hexagonal Ag15Pd (space group P-6m2) by r²SCAN+rVV10 -> shear modulus G 35 GPa, Young's modulus (Y) 95 GPa
monoclinic RbSiF5 (space group C2) by r²SCAN+rVV10 -> shear modulus G 5 GPa, Young's modulus (Y) 14 GPa
cubic La3CTe (space group Pm-3m) by r²SCAN+rVV10 -> shear modulus G 38 GPa, Young's modulus (Y) 96 GPa
rhombohedral Mo6ZnS14Cl10 (space group R3m) by r²SCAN+D4 -> shear modulus G 8 GPa, Young's modulus (Y) 21 GPa
orthorhombic copper aluminum telluride (space group Pna2_1) by r2SCAN -> shear modulus G 27 GPa, Young's modulus (Y) 69 GPa
Ba2HfSnO6 (space group P4/mmm) by r2SCAN -> shear modulus G 106 GPa, Young's modulus (Y) 261 GPa
trigonal Hf4ZnCdN3 (space group P3m1) by r2SCAN -> shear modulus G 82 GPa, Young's modulus (Y) 211 GPa
tetragonal Zn5Pt4 (space group I4/mmm) by r2SCAN -> shear modulus G 24 GPa, Young's modulus (Y) 70 GPa
tetragonal OsScLaBaSiO3 (space group P4/nmm) by r2SCAN -> shear modulus G 66 GPa, Young's modulus (Y) 170 GPa
orthorhombic GaAu (space group Pnma) by r2SCAN -> shear modulus G 28 GPa, Young's modulus (Y) 77 GPa
monoclinic In2Rh2Sb (space group P2_1/m) by r2SCAN -> shear modulus G 48 GPa, Young's modulus (Y) 127 GPa
orthorhombic Re2MoB (space group Cmcm) by PBEsol -> shear modulus G 185 GPa, Young's modulus (Y) 475 GPa
Zr13Hg6N8 (space group P-3m1) by r2SCAN -> shear modulus G 72 GPa, Young's modulus (Y) 186 GPa
tetragonal Zn3Pt10Ni2Ti (space group P4/mmm) by r2SCAN -> shear modulus G 92 GPa, Young's modulus (Y) 243 GPa
orthorhombic SnY2Sb (space group Cmcm) by r2SCAN -> shear modulus G 37 GPa, Young's modulus (Y) 92 GPa
tetragonal ZnIrOsTa (space group P4_2/mmc) by r2SCAN -> shear modulus G 121 GPa, Young's modulus (Y) 316 GPa
triclinic Nb3BiO10 (space group P-1) by r2SCAN -> shear modulus G 65 GPa, Young's modulus (Y) 163 GPa
monoclinic VTi2C3 (space group C2/m) by r2SCAN -> shear modulus G 209 GPa, Young's modulus (Y) 502 GPa
hexagonal Al3PtTa2 (space group P6_3/mmc) by r2SCAN -> shear modulus G 120 GPa, Young's modulus (Y) 299 GPa
rhombohedral zinc fluorogermanate (space group R-3) by r²SCAN+rVV10 -> shear modulus G 38 GPa, Young's modulus (Y) 88 GPa
Rb2GaO2F (space group Pna21) by r2SCAN -> shear modulus G 14 GPa, Young's modulus (Y) 37 GPa
tetragonal Zn2CuPt (space group I4/mmm) by r2SCAN -> shear modulus G 48 GPa, Young's modulus (Y) 130 GPa
monoclinic Al5Ag3S9 (space group Cc) by r²SCAN+rVV10 -> shear modulus G 21 GPa, Young's modulus (Y) 57 GPa
orthorhombic SrLi2Br4 (space group Imma) by r2SCAN -> shear modulus G 8 GPa, Young's modulus (Y) 22 GPa